Ag2CdSnSe3Te (Cm)
functional: hybrid DFT (HSE06)
formation energy: -0.41 eV/atom

MgLaPtIn3 (Pmma), -1.5% biaxial strain in the (001) plane
functional: DFT (r2SCAN)
volume: 22.8 Å³/atom